Computed values

Q: What does optB88-vdW on rev-vdW-DF2 geometries give for an ordered monolayer of the thiol C2H6S (R-SH → RS* + ½ H2, R = ethyl) on bare Cu(100) surface (grafting density 4.51 molecules/nm², 2 per simulation cell) (remark: not checked against measurements; without the metal adatoms that real thiolates bind)?
A: The per-molecule reaction energy ΔEr (from the uncoated surface and gaseous reactant, ΔEr < 0 favorable) is -1.57 eV.